First-principles data

Formula & Case & Functional & Remark & Activation barrier from the adsorbed reactant [eV] \\
\hline
dissociation step *Al(CH₃)₃ → *Al(CH₃)₂ + *CH₃ on O/Mo(110) with 6.2 O atoms per nm² already on the surface & slab cell with a surface area of 1.12 nm² & r2SCAN+rVV10//rev-vdW-DF2 & the same calculation in rev-vdW-DF2 missed its lab check on clean surfaces' barriers; an adsorbed state may be short-lived & 0.06 \\